Crystal; Symmetry; Case; Method; Remark; Density of states within about 0.4 eV of the Fermi level [states/eV per atom]
TiMoS4; P-6m2; neutral Mo-on-Ti antisite, 24-atom cell; LDA; -; 0.342
C15 ScAl2; Fd-3m; -; GGA-PBEsol; doubtful; 0.546
trigonal Ga3PAsSb; P3m1; -; r²SCAN; -; 0.022
RhPtO4; Pmmm; -; r²SCAN; -; 0.509